{"formula": "nonpolar o-phase (Pbcn) Hf0.5Zr0.5O2 (101) film with 8 layers of metal ions and vacuum on both sides", "case": "indexing cell: 4.9 × 5.7 × 5.2 Å, cation order: alternating Hf/Zr planes, H2O coverage: 2 per 41 Å² cell on each face", "xc": "r2SCAN+rVV10", "remark": "not checked against measurements; it may have no barrier to the lower form; sensitive to the arrangement of H; only metastable", "mean d(cation–OH) for OH bonded to 3 cations on the face with higher E_vac [angstrom]": 2.30, "average Bader charge q(OH) at sites with 3 nearest-neighbour cations on the face of higher vacuum level [e]": -0.69}